r²SCAN predicts that Sc3Mg2Ga4 (No. 12) has an elastic constant C11 of 102 GPa, an elastic constant C12 of 57.9 GPa, an elastic constant C13 of 31.0 GPa, an elastic constant C22 of 143 GPa, an elastic constant C23 of 46.4 GPa and an elastic constant C33 of 145 GPa.

r2SCAN+U gives BiNi2SbO6 (No. 146) an elastic constant C15 of 11.3 GPa.

r²SCAN predicts that Ga8As7P (F-43m) has an elastic constant C11 of 120 GPa, an elastic constant C12 of 51.2 GPa and an elastic constant C44 of 61.8 GPa.

r²SCAN gives Zr10GeSb6 (No. 162) an elastic constant C11 of 222 GPa, an elastic constant C12 of 85.8 GPa, an elastic constant C13 of 60.0 GPa, an elastic constant C33 of 229 GPa, an elastic constant C44 of 52.5 GPa and an elastic constant C15 of 12.3 GPa.

r²SCAN predicts that Sc3PdGa2AlGe2 (No. 38) has an elastic constant C11 of 187 GPa, an elastic constant C12 of 68.8 GPa, an elastic constant C13 of 72.6 GPa, an elastic constant C22 of 153 GPa, an elastic constant C23 of 76.2 GPa and an elastic constant C33 of 171 GPa.

r2SCAN+rVV10 gives C9H6N3O7Tb (P-1) an elastic constant C24 of -20.8 GPa, an elastic constant C25 of 1.4 GPa, an elastic constant C26 of -8.4 GPa, an elastic constant C34 of -12.8 GPa, an elastic constant C35 of 13.0 GPa and an elastic constant C36 of -0.6 GPa.

r2SCAN+rVV10 predicts that BiS2 (C2/m) has an elastic constant C44 of 9.6 GPa, an elastic constant C55 of 26.4 GPa, an elastic constant C66 of 30.4 GPa, an elastic constant C15 of 3.6 GPa, an elastic constant C25 of 0.3 GPa and an elastic constant C35 of 4.9 GPa.

r²SCAN predicts that HfZn2Ge2 (No. 63) has an elastic constant C44 of 23.0 GPa, an elastic constant C55 of 79.3 GPa and an elastic constant C66 of 31.2 GPa.

r²SCAN gives La2NiZn3 (No. 25) (remark: elastically unstable) an elastic constant C44 of -0.5 GPa, an elastic constant C55 of 8.8 GPa and an elastic constant C66 of 10.6 GPa.

r²SCAN predicts that La3O2F5 (No. 62) has an elastic constant C11 of 94.5 GPa, an elastic constant C12 of 20.6 GPa, an elastic constant C13 of 48.1 GPa, an elastic constant C22 of 116 GPa, an elastic constant C23 of 42.4 GPa and an elastic constant C33 of 128 GPa.

r²SCAN gives Ca2YNbO6 (No. 7) an elastic constant C46 of 3.6 GPa.

r²SCAN gives Sc2Rh4Pt2B (I4/mmm) an elastic constant C11 of 358 GPa, an elastic constant C12 of 131 GPa, an elastic constant C13 of 162 GPa, an elastic constant C33 of 335 GPa, an elastic constant C44 of 95.5 GPa and an elastic constant C66 of 85.4 GPa.

r²SCAN predicts that Ag6GeO4(SeO4) (No. 141) has an elastic constant C11 of 96.4 GPa, an elastic constant C12 of 64.3 GPa, an elastic constant C13 of 65.6 GPa, an elastic constant C33 of 107 GPa, an elastic constant C44 of 27.2 GPa and an elastic constant C66 of 24.9 GPa.

r²SCAN predicts that Sr3In9Ga2 (No. 71) has an elastic constant C11 of 63.5 GPa, an elastic constant C12 of 38.1 GPa, an elastic constant C13 of 30.8 GPa, an elastic constant C22 of 62.4 GPa, an elastic constant C23 of 26.3 GPa and an elastic constant C33 of 60.5 GPa.

r²SCAN gives YZr (Cmcm) an elastic constant C44 of 33.7 GPa, an elastic constant C55 of 37.1 GPa and an elastic constant C66 of 25.8 GPa.

r²SCAN gives Sr2Pd3CuGa4 (No. 115) an elastic constant C11 of 121 GPa, an elastic constant C12 of 50.5 GPa, an elastic constant C13 of 76.2 GPa, an elastic constant C33 of 102 GPa, an elastic constant C44 of 24.4 GPa and an elastic constant C66 of 10.7 GPa.